HISS run on La4PS7 (P-4m2) finished: calculated band gap = 0.0 eV